ordered Sn₀.₃₇₅Si₀.₁₂₅Ge₀.₅ (Amm2)
functional: hybrid DFT (HSE06)
remark: without LO-TO splitting
highest-frequency Γ mode without LO–TO splitting: 351 cm-1

InAlS₃ (indium aluminum sulfide) (R3c), -4.5% uniaxial strain along [0001]
functional: DFT (PBEsol)
remark: without LO-TO splitting
highest-frequency Γ mode without LO–TO splitting: 385 cm-1

Hf-Au-Zn compound HfAuZn₂ (F-43m)
functional: DFT (LDA)
remark: without LO-TO splitting
highest-frequency Γ mode without LO–TO splitting: 166 cm-1

Rb₂SrCdCl₆ (rubidium strontium cadmium chloride) (Fm-3m)
functional: r²SCAN+D3(BJ)
remark: without LO-TO splitting
highest-frequency Γ mode without LO–TO splitting: 300 cm-1

TiPdGe (P-62m)
functional: hybrid DFT (HSE06)
remark: without LO-TO splitting
highest-frequency Γ mode without LO–TO splitting: 265 cm-1

ordered BeZn₁.₅Cd₀.₅SeTe₂ (C2), -2% uniaxial strain along [100]
functional: DFT (PBEsol)
remark: without LO-TO splitting
highest-frequency Γ mode without LO–TO splitting: 471 cm-1

FrTl₂NbS₄ (francium thallium niobium sulfide) (I-42m)
functional: DFT (PBEsol)
remark: without LO-TO splitting
highest-frequency Γ mode without LO–TO splitting: 421 cm-1

cesium azide (R-3m)
functional: SG4
remark: without LO-TO splitting
highest-frequency Γ mode without LO–TO splitting: 2179 cm-1
experiment: CsN3 (I4/mcm): highest zone-centre phonon 2022 cm⁻¹ (azide antisymmetric stretch (nu3), infrared active)

ordered Cd₀.₅Zn₀.₅Rh (Fm-3m)
functional: hybrid DFT (HSE06)
remark: without LO-TO splitting
highest-frequency Γ mode without LO–TO splitting: 212 cm-1

Ca2AsPS6 (R3)
functional: r²SCAN+D3(BJ)
remark: without LO-TO splitting
highest-frequency Γ mode without LO–TO splitting: 572 cm-1

LaAlSeS (Pm), +1.6% biaxial strain in the (001) plane, other dimensions held
functional: DFT (r2SCAN)
remark: without LO-TO splitting
highest-frequency Γ mode without LO–TO splitting: 320 cm-1

ordered Sn₀.₁₂₅Ge₀.₂₅Si₀.₆₂₅ (I-42m)
functional: DFT (r2SCAN)
remark: without LO-TO splitting
highest-frequency Γ mode without LO–TO splitting: 483 cm-1

ordered In₀.₅Ga₀.₅S₀.₅Se₀.₅ (R3m)
functional: MACE-MPA-0+D3(BJ) (machine-learned potential)
remark: without LO-TO splitting
highest-frequency Γ mode without LO–TO splitting: 302 cm-1

Al₅P₃O₃ (Pmm2)
functional: DFT (r2SCAN)
remark: without LO-TO splitting
highest-frequency Γ mode without LO–TO splitting: 1083 cm-1

TiRu7 (Fm-3m)
functional: GFN1-xTB (tight binding)
remark: without LO-TO splitting
highest-frequency Γ mode without LO–TO splitting: 249 cm-1

LiCd₂AlSe₄ (lithium cadmium aluminum selenide) (I-4), at 8 GPa
functional: DFT (r2SCAN)
remark: without LO-TO splitting
highest-frequency Γ mode without LO–TO splitting: 482 cm-1